Calculated properties

1. bare monoclinic HfO2(001), Si atom (bonded to 3 Cl and Si) of intact adsorbed Si2Cl6, coverage 0.95 per nm²: r2SCAN+rVV10 (remark: the surface is metastable, as it has a lower form; at best metastable, as a reacted form is lower) shortest Si–Cl bond length 2.03 angstrom, max. Si-Cl bond distance 2.19 angstrom, length of the Si–Si bond 2.41 angstrom, height above the topmost non-hydrogen atom of the adsorbate-free surface 2.3 angstrom
2. Ge(100)-(2×1) with one OH and one H coadsorbed on each dimer in a non-alternating arrangement along the row, Si atom (in Cl3Si; bonded to 3 Cl, and to O of the surface) of the adsorbed product of the step O-H* + SiCl4 → O-SiCl3* + HCl, adsorbed at an areal density of 0.78/nm²: r2SCAN+rVV10 (remark: the product may have lower forms) shortest Si–Cl bond length 2.02 angstrom, max. Si-Cl bond distance 2.05 angstrom, distance from adsorbate Si to the bonded surface O atom 1.59 angstrom, height above the topmost non-hydrogen atom of the adsorbate-free surface 0.9 angstrom